Simulation summary

Within DFT (r2SCAN), a Zn atom (bonded to 4 O; 3.62 Å from the defect) at an O vacancy holding one H (charge +1; as H on metal; the missing O was bonded to 2 In and 1 Zn; nearest metals In at 2.0 Å, In at 2.1 Å, Zn at 2.2 Å, Zn at 3.1 Å and Ga at 3.2 Å) in InGaZnO4 in a low-density amorphous state at 5.24 g/cm³ (remark: such values missed their lab check; a learned potential made the glass) is found to have a ⁶⁷Zn quadrupolar coupling constant C_Q of 24.4 MHz and a quadrupole asymmetry parameter η of 0.52.